Simulation summary

- Si dangling bond back-bonded to two Si and one O near the HfO₂/Si(001) interface, 0.4 Å into the Si from interface 1, the upper (001) face of Si against HfO2, total charge 0, reaction: Si-H + NH3 → Si-NH2 + H2: r²SCAN + harmonic transition-state theory (remark: one path at one site in one model; only H's modes are counted; no tunnelling; not checked against measurements) ratio of forward rate constants for H and D, k_f(H)/k_f(D), at 125 °C 2.3, ratio of forward rate constants for H and D, k_f(H)/k_f(D), at 400 °C 1.8
- a regular O atom near the interface of nitrided SiO2 on the polar faces of 4H-SiC, 0.6 Å into the amorphous SiO2 from interface 2, the C face, (000-1), of 4H-SiC against nitrided SiO2, total charge +1, reaction: H in a bond of the channel → H on the interface's O: r²SCAN + harmonic transition-state theory (remark: one path at one site in one model; only H's modes are counted; no tunnelling; not checked against measurements) ratio of forward rate constants for H and D, k_f(H)/k_f(D), at 125 °C 2.4, ratio of forward rate constants for H and D, k_f(H)/k_f(D), at 400 °C 1.8, hydrogen-to-deuterium isotope effect on the backward reaction rate at 125 °C 3.4, hydrogen-to-deuterium isotope effect on the backward reaction rate at 400 °C 2.2
- a regular Si-O bond near the interface of nitrided SiO2 on Si(001), 0.9 Å into the amorphous SiO2 from interface 1, total charge 0, reaction: among the atoms of Si-O + H2O, a step that breaks O-H and forms Si-O and O-H: r²SCAN + harmonic transition-state theory (remark: one path at one site in one model; a more direct path may be much lower; a higher saddle may be missing; the reactants have a lower arrangement; only H's modes are counted, with one too many at the saddle; no tunnelling; not checked against measurements) ratio of forward rate constants for H and D, k_f(H)/k_f(D), at 125 °C 1.1, ratio of forward rate constants for H and D, k_f(H)/k_f(D), at 400 °C 1.1
- regular O atom near the interface of SiO2 on Si0.5Ge0.5(001) strained to Si, 0.5 Å into the amorphous SiO2 from interface 1, total charge +1, reaction: H in a bond of the channel → H on the interface's O: r²SCAN + harmonic transition-state theory (remark: one path at one site in one model; the reactants have a lower arrangement; only H's modes are counted; no tunnelling; not checked against measurements) ratio of forward rate constants for H and D, k_f(H)/k_f(D), at 125 °C 2.1, ratio of forward rate constants for H and D, k_f(H)/k_f(D), at 400 °C 1.7
- a Si dangling bond (backed by two Si and one O) near the interface of Al2O3 on Si(001), 0.6 Å into the Si from interface 2, the lower (001) face of Si against Al2O3, total charge 0, reaction: Si-H → H in one of that atom's back bonds: r²SCAN + harmonic transition-state theory (remark: one path at one site in one model; only H's modes are counted, with one too many at the saddle; no tunnelling; the same calculation in HSE06 missed its lab check) ratio of forward rate constants for H and D, k_f(H)/k_f(D), at 125 °C 1.3, ratio of forward rate constants for H and D, k_f(H)/k_f(D), at 400 °C 1.1
- O vacancy in the near-interface region of SiO₂ on polar-face GaN, 3.0 Å into the amorphous SiO2 from interface 1, the Ga face, (0001), of GaN against SiO2, total charge 0, reaction: among the atoms of Si-Si + HF, a step that breaks Ga-F, Si-Si and O-H and forms Ga-H, Si-F and Si-F: r²SCAN + harmonic transition-state theory (remark: one path at one site in one model; a more direct path may be much lower; more than one step, with one saddle converged; only H's modes are counted, with one too many at the saddle; no tunnelling; not checked against measurements) ratio of forward rate constants for H and D, k_f(H)/k_f(D), at 125 °C 2.5, ratio of forward rate constants for H and D, k_f(H)/k_f(D), at 400 °C 1.6, hydrogen-to-deuterium isotope effect on the backward reaction rate at 125 °C 1.1, hydrogen-to-deuterium isotope effect on the backward reaction rate at 400 °C 1.1
- threefold-coordinated Ge atom with one dangling bond and three Ge neighbours, near the interface between GeO₂ and Ge(111), 1.0 Å into the Ge from interface 1, total charge 0, reaction: Ge• + H2 → Ge-H + H: r²SCAN + harmonic transition-state theory (remark: one path at one site in one model; the released atom ends up bonded, not free; may include a change elsewhere in the stack; the reactants have a lower arrangement; only H's modes are counted; no tunnelling; not checked against measurements) ratio of forward rate constants for H and D, k_f(H)/k_f(D), at 125 °C 4.1, ratio of forward rate constants for H and D, k_f(H)/k_f(D), at 400 °C 2.7
- N3≡Ga• dangling bond near the HfO₂/GaN(0001) interface, 0.7 Å into the GaN from interface 1, the Ga face, (0001), of GaN against HfO2, total charge 0, reaction: Ga-H + H′2 → Ga-H′ + HH′: r²SCAN + harmonic transition-state theory (remark: one path at one site in one model; only H's modes are counted; no tunnelling; not checked against measurements) ratio of forward rate constants for H and D, k_f(H)/k_f(D), at 125 °C 2.2, ratio of forward rate constants for H and D, k_f(H)/k_f(D), at 400 °C 2.0, hydrogen-to-deuterium isotope effect on the backward reaction rate at 125 °C 2.2, hydrogen-to-deuterium isotope effect on the backward reaction rate at 400 °C 2.0
- V_N defect in the interface region of Al₂SiO₅ on GaN(0001), 6.2 Å into the GaN from interface 2, the N face, (000-1), of GaN against Al2SiO5, total charge +2, reaction: H in the N vacancy → the vacancy + H on a nearby anion: r²SCAN + harmonic transition-state theory (remark: one path at one site in one model; only H's modes are counted; no tunnelling; not checked against measurements) ratio of forward rate constants for H and D, k_f(H)/k_f(D), at 125 °C 1.1, ratio of forward rate constants for H and D, k_f(H)/k_f(D), at 400 °C 1.3